Computed values

- reaction Ti(CH3)(Cp)* → Ti(CH3)* + (Cp)* on N/Ti-terminated TiN(100): rev-vdW-DF2 (remark: this method puts whole depositions too far uphill) energy of reaction with all species adsorbed separately 1.94 eV
- an isolated pair of neutral F and Rb atoms, lowest electronic state found: scalar-relativistic r2SCAN ε_HOMO(R = 0.45 Å) -4.53 eV, ε_HOMO(R = 0.5 Å) -4.35 eV, ε_HOMO(R = 0.6 Å) -3.89 eV, ε_HOMO(R = 0.7 Å) -3.54 eV, ε_HOMO(R = 0.8 Å) -3.31 eV, ε_HOMO(R = 0.9 Å) -3.17 eV
- freestanding HfO₂ membrane with (111) faces and 2 cation layers, derived from the polar oIII polymorph (Pca2_1), polar along c, F⁻ addition (positive face) paired with O-to-F exchange (negative face), 1 of each per cell, in-plane area 45 Å²: r2SCAN+rVV10 (remark: not checked against measurements) mean bond length of F bound to 1 cation (at the polarization's positive face) 1.92 Å, mean Bader charge of F bound to 1 cation (at the polarization's positive face) -0.71 e, mean cation–O bond length for 2-coordinate O on the positively polarized surface 1.97 Å, mean Bader charge q_B of μ_2-O at the surface on the positive side of the polarization -1.24 e, mean cation–O bond length for 3-coordinate O on the positively polarized surface 2.15 Å, mean Bader charge q_B of μ_3-O at the surface on the positive side of the polarization -1.32 e
- silicon-I, Ir interstitial defect, total magnetic moment 1 μB for q = 0 and 0 μB for q = -1: DD-r2SCAN (remark: from an extrapolated curve; such barriers missed their lab check, and real ones can be far lower) classical hole trapping barrier from configuration-coordinate potential energy curves, defect charge -1 before capture 0.38 eV
- a-InGaZnO₄ at a low density of 5.53 g/cm³, Zn atom (bonded to 5 O at 1.92 to 2.24 Å), defect-free quenched configuration #6: r2SCAN with semicore states (remark: such values missed their lab check; a learned potential made the glass) ⁶⁷Zn quadrupolar coupling constant C_Q -23.7 MHz
- bare W(110), methoxo(methyl)bis(methylcyclopentadienyl)hafnium adsorbed on a full inhibitor layer of butanethiol (bound by BuSH → C4H9* + S* + ½ H2; 2.7 per nm²), 1.48 nm² cell, gas at 10 Pa: transition-state theory on rev-vdW-DF2//r2SCAN+rVV10 (remark: not checked against measurements; with estimated vibrations) log₁₀ of the equilibrium fractional surface coverage of the undissociated molecule at 250 °C, reactions excluded -8.0
- electron-impact ion-pair formation from gas-phase Fe(CO)(NO) yielding Fe(CO)⁺ and NO⁻: CCSD(T)//ωB97X-D3(BJ) (remark: not checked against measurements; some of this molecule's thresholds have a large triples correction) 0 K thermochemical limit for the reaction 9.00 eV
- bare Si₀.₅Ge₀.₅(100) in the p(2×2) buckled-dimer reconstruction, O atom (in ClMoO2; bonded to Mo) of reacted MoO2Cl2 (split into ClMoO2 (on Ge and Si) and Cl (on Si)), areal coverage of 0.82 per square nanometer: HSE06 ΔSCF on r2SCAN+rVV10 geometries (remark: not checked against measurements; one random arrangement of the alloy; other products may be lower; less sure, as electrons probably drifted into a level that the hole pulls down) O 1s core-electron binding energy shift (ΔCEBE) relative to O bound to Mo in an isolated MoO₂Cl₂ molecule -2.65 eV
- anatase titanium dioxide, Ti-site Ni, most stable geometry for each charge state: HSE (remark: an unsure charge correction; the supercell may bias an open shell's anisotropy; not checked against measurements) defect level E(-1/-2) − E_v, hydrostatic strain with ΔV/V₀ = +1.5% 1.511 eV, (-1/-2) charge transition level above the VBM at +2% biaxial strain in the (001) plane 1.464 eV, ε(-1/-2) − E_VBM under [100] uniaxial stress at +1% strain 1.591 eV
- bixbyite indium(III) oxide (Ia-3), defect pair of In-site Ge and O-site N, charge +1, spin 1/2, on the In site with 6 O at a mean 2.18 Å, about C1 symmetry, nucleus: Ge with 5 O at 1.93 to 1.99 Å and 1 N at 1.96 Å, part of the defect, 1.96 Å from the atom with the most spin: HSE (remark: this charge is never the stable one; the isotropic part lacks core polarization) ⁷³Ge principal hyperfine coupling constant of smallest magnitude 18.8 MHz, principal HFCC A(⁷³Ge), intermediate in magnitude 19.2 MHz, ⁷³Ge A-tensor eigenvalue of largest magnitude 20.1 MHz
- CH₃N(CH₂)CHCHN(CH₃)CH₃ adsorption on Ni-terminated δ-Ni₂Si(100), axes ordered b < a < c: rev-vdW-DF2 smallest bond length between C of the adsorbate and Ni of the surface 1.99 Å, smallest bond length between H of the adsorbate and Ni of the surface 1.82 Å, largest C-N bond length inside the adsorbate 1.45 Å, C–C bond length in the adsorbate 1.42 Å, C–H bond length in the adsorbate 1.15 Å
- Pt(111) with adsorbed CCHCHCHCO: RPBE//rev-vdW-DF2 (remark: the same calculation in rev-vdW-DF2 missed its lab check) formation energy referenced to gas-phase CH₄, H₂O and H₂ 7.43 eV